DFT results

Within DFT (r2SCAN), Y2Lu2C3 in I2_13 is found to have a dE_g/dT near 300 K (fixed lattice, r2SCAN phonons) of -0.144 meV/K.